Calculated properties

We ran r²SCAN on Sr2CuAu4Zn3 in P-4m2 and found that its real part of the dielectric constant at a wavelength of 633 nm is -13 and its imaginary part of the dielectric function at 633 nm is 14.
When the 119Sn Mössbauer spectrum of YSnTe3 in C2/m is calculated with r²SCAN+rVV10, the isomer shift at Sn nuclei (CaSnO3 or SnO2 standard) is 3.34 mm/s, the Mössbauer quadrupole splitting of tin is 1.15 mm/s, the EFG tensor eigenvalue Vzz for Sn is -13.9 ×10²¹ V/m² and the asymmetry parameter η of the Sn EFG tensor is 0.02.
When Co2SbTe3 in Pm is calculated with r²SCAN, the per-atom electron population of the occupied Te(5s) states is 1.8, the centroid of the occupied Te 5s PDOS (EF = 0) is -12.12 eV, the per-atom electron population of the occupied Te(5p) states is 4.2 and the centroid of the occupied Te 5p PDOS (EF = 0) is -3.99 eV.
When Rb2PbRh3F12 in R-3m is calculated with HSE, the calculated bandgap energy is 0.00 eV.